{"formula": "gaseous [(AlI3)2]⁻", "case": "doublet, rearranged, anion of: aluminium triiodide dimer", "xc": "ωB97X-D3(BJ)", "Al–Al interatomic distance [Å]": 2.717, "d_min(Al–I) [Å]": 2.484}
{"formula": "gaseous [Al(NMe2)3]2", "case": "name: tris(dimethylamido)aluminium dimer", "xc": "ωB97X-D3(BJ)", "Al–Al interatomic distance [Å]": 2.775, "d_min(Al–N) [Å]": 1.800}
{"formula": "Mo", "sg": "Im-3m", "case": "Al-Al pair (Al on Mo's site), supercell size: 108 sites", "xc": "r2SCAN meta-GGA", "Al–Al interatomic distance (most energetically favourable geometry identified) [Å]": 5.23}
{"formula": "gaseous [(AlMe2Cl)2]⁺", "case": "doublet, cation of: chlorodimethylaluminium dimer", "xc": "ωB97X-D3(BJ)", "Al–Al interatomic distance [Å]": 3.190, "d_min(Al–C) [Å]": 1.920, "d_min(Al–Cl) [Å]": 2.170}